Calculated properties

According to DFT-r2SCAN, double perovskite NaBa2ReO6(100) (top layer a half-occupied layer of Ba, then O, from the bulk band edges) has a VBM depth below vacuum of 4.2 eV. According to DFT-HSE06, infinite-layer CaCuO2(100) (top layer CuO, then CaO, from the bulk band edges) has a VBM depth below vacuum of 6.0 eV. According to DFT-r2SCAN, the (110) surface of Sc2GeO5 in C2/c (ending in O over Ge, from the bulk band edges) has a VBM depth below vacuum of 8.0 eV. At the DFT-HSE06 level, CoC4N2H4Cl2(021) in Cmmm (top layer 0.5 Cl (out of C2Cl), then 2 H, C2Cl0.5 (out of C2Cl) and CoN2, from the bulk band edges) shows a VBM depth below vacuum of 7.0 eV. According to DFT-r2SCAN, Cs2Li2GeO4(101) in P-1 (top layer Li, then 2 Cs, from the bulk band edges) has a VBM depth below vacuum of 3.7 eV. At the DFT-HSE06 level, K2NdP2S7(10-2) in P21/c (top layer K, then S, from the bulk band edges) (remark: 4f levels left out) shows a VBM depth below vacuum of 5.7 eV. According to r2SCAN+rVV10, the (10-1) surface of Bi3SbS6 in P21/m (ending in S over Bi, from the bulk band edges) has a VBM depth below vacuum of 5.7 eV. At the DFT-HSE06 level, RbLiO(101) in Pnma (top layer 2 Rb, then O, from the bulk band edges) shows a VBM depth below vacuum of 3.2 eV. According to DFT-r2SCAN, SrHf(BO3)2(10-14) in R-3 (top layer O, then O and SrHfB2O2, from the bulk band edges) has a VBM depth below vacuum of 7.0 eV. At the DFT-HSE06 level, Al2SnTe(101) in I-42d (top layer a half-occupied layer of Al, then Te, from the bulk band edges) shows a VBM depth below vacuum of 4.9 eV. At the DFT-HSE06 level, the (010) surface of Al2TiO5 in Cmc21 (ending in O over O and Ti, from the bulk band edges) shows a VBM depth below vacuum of 9.4 eV. At the DFT-HSE06 level, CuMoF6(011) in P-1 (top layer a half-occupied layer of Cu, then F, from the bulk band edges) shows a VBM depth below vacuum of 7.8 eV.